Computed values

Crystal & Symmetry & Theory & Remark & Result \\
\hline
SrScAsH2 & Cmcm & r2SCAN meta-GGA & - & reflectance at 450 nm 37 %; reflectance at 550 nm 34 %; reflectance at 633 nm 30 %; reflectance at 650 nm 30 % \\
Y6Ge2TeS3 & C2/m & r2SCAN meta-GGA & - & volume per atom 24.1 Å³ per atom \\
V5MoSb2 & No. 115 & r2SCAN meta-GGA & metallic, and in good metals electrons carry most of the heat & ratio of bulk modulus to shear modulus 1.99; longitudinal sound velocity 6.32 km s⁻¹; speed of sound (transverse waves) 3.47 km s⁻¹; average sound velocity 3.87 km s⁻¹; Debye temperature 467 K; theoretical minimum κL 1.2 W/m·K \\
K2SrNb6F18 & No. 148 & r2SCAN meta-GGA & - & formation energy relative to the convex hull 0.0 meV atom⁻¹; crystal binding energy relative to isolated atoms 5.29 eV/atom; D_calc 4.35 g/cm^3 \\